At the LDA level, neutral S_Sn (site 2 of 2) in monoclinic Sn2Ti2S7Te [Pm] (24-atom cell, chemical potentials of the pure elements) (remark: doubtful: it includes the strain energy of another functional's geometry) shows an E_f of 1.81 eV. At the r2SCAN level, orthorhombic ordered Pt2Ge0.5Si0.5 [Cmmm] shows a density of states within about 0.4 eV of the Fermi energy of 0.255 states/eV per atom. At the r2SCAN level, a two-dimensional structure of Al2InSe2S shows a nearest-neighbor distance averaged over all atoms of 2.414 Å, a vertical distance between the top and bottom atoms of 5.238 Å, a unit-cell parameter a of 3.786 Å, a unit-cell parameter b of 19.69 Å and an average distance d_avg from Al to the 4 nearest atoms of 2.459 Å. At the r2SCAN level, Cr_Ni in cubic NiTe2 [Pa-3] (1/8 substitution) (remark: doubtful: the moment doesn't fit the electron count, so bands are partly filled on this k-mesh) shows a total spin magnetic moment of the cell of 4.448 Bohr magnetons and a max. atomic spin moment m_s of 3.392 Bohr magnetons. At the PBE level, the (111) face of L12 In3Y (5.3 Å slab) shows an electron work function of 3.49 eV. According to RPBE, monoclinic Fe2CrTiS4 [P2/m] (remark: doubtful) has a net magnetic moment μ of 1.00 μ_B/atom. At the r2SCAN level, rhombohedral BiAs [R3m] shows a unit-cell parameter a of 4.194 Å and a c-axis lattice parameter of 11.26 Å. At the r2SCAN level, a film, in (110) orientation, of FeCo (about 10 Å thick, with aluminum in place of the outermost iron) shows a net magnetic moment μ of 1.62 μ_B/atom. At the PBEsol level, Ga_Sn (site 1 of 2) in orthorhombic ordered Sn0.75Ge0.25O2 [Cmmm] (1/6 substitution) (remark: doubtful: it includes the strain energy of another functional's geometry) shows a substitution energy E_sub of 1.46 eV. According to PET-OMAD-S (machine-learned potential), PdPtS2 [Pmm2] has a bulk modulus B of 116 GPa. In experiments on NbC (Fm-3m), the mean surface energy is 2.35 J/m². According to PBEsol, the (001) face of B1 NbC (9.0 Å slab) (remark: doubtful: it includes the strain energy of another functional's geometry) has a specific surface energy of 1.72 J m-2. According to PBE, the (111) face of antifluorite Na2S (11.3 Å slab) has an ionization potential of 4.01 eV. According to PBE+D3(BJ), the (111) face of cubic In3La [Pm-3m] (11.1 Å slab) (remark: doubtful: it includes the strain energy of another functional's geometry) has a specific surface energy of 0.96 J m-2. At the PBEsol level, the (100) surface of AgCuIn4 [I422] (10.2 Å film) shows a density of states within about 0.2 eV of the Fermi energy of 0.458 states/eV per atom. According to optB88-vdW, neutral V_W (next to 3 S and 3 Te) in trigonal W2SSeTe2 [P3m1] (24-atom cell, chemical potentials of the pure elements) (remark: doubtful: it includes the strain energy of another functional's geometry) has an E_f of 2.62 eV. According to PBEsol, neutral V_N (next to 1 In and 5 Sc) in monoclinic InSc2N3 [P2_1/m] (supercell size: 24 atoms) has an avg. 1NN radial relaxation around the defect (+ outward, − inward) of 0.040 Å and a maximum host-atom displacement of 0.273 Å. At the PW91 level, 1T-TiSSe [P3m1] shows a density of states within about 0.2 eV of the Fermi energy of 0.227 states/eV per atom and a mean Fermi velocity ⟨v_F⟩ of 3.499 10⁵ m/s. According to PBEsol, CuAgI2 [P-4m2] has a V/N of 29.7 Å³ per atom. At the HSEsol level, Ta substituting for Ti (site 1 of 3) in TiSiC2 [P3m1] (1 in 9) shows a calculated width of the largest electronic gap close to E_F of 1.155 eV, a calculated HOMO-LUMO energy gap ΔE_HL of 0.000 eV, a total spin magnetic moment of the cell of 1 Bohr magnetons and a max. atomic spin moment m_s of 0.136 Bohr magnetons. At the PBE level, the (10-10) face of trigonal CoMnS2 [P-3m1] (11.3 Å slab) (remark: doubtful) shows an electron work function of 4.90 eV. At the PBE level, neutral V_As in rhombohedral Sb3As [R-3m] (+1.5% biaxial (0001) strain, 32-atom supercell, As-rich conditions) shows an E_f of 1.35 eV. At the SCAN level, O substituting for N (next to 3 Hf, 2 Ti and 1 Zr) in Hf2ZrTiN4 [P2/m] (25% O) shows a density of states within about 0.4 eV of the Fermi energy of 0.337 states/eV per atom. According to LDA, neutral V_Al in rhombohedral AlGaAsSb [R3m] (+0.8% biaxial epitaxial strain on (0001) (ordered-phase indexing), 28-atom simulation cell) (remark: doubtful) has a total spin magnetic moment of the cell of 0.002 Bohr magnetons and a max. atomic spin moment m_s of 0.001 Bohr magnetons. At the HSE06@PBE level, the (100) face of orthorhombic ZnCdMgO3 [Imm2] (10.0 Å slab) shows an electron affinity of 4.44 eV.